reaction Ru(Me-amd)2(CO)2* → Ru(CH3NC(CH3)NCH2)(Me-amd)(CO)2* + H* on Ru(0001), Me-amd: N,N'-dimethylacetamidinate by RPBE//rev-vdW-DF2 => forward activation barrier from the adsorbed reactant 0.65 eV, transition-state energy relative to the gas-phase reactant 0.48 eV
the reaction CCCHCHCC* → CHCHCC* + C2* on Mo(111) by rev-vdW-DF2 (remark: this method missed its lab check) => forward activation barrier from the adsorbed reactant 1.27 eV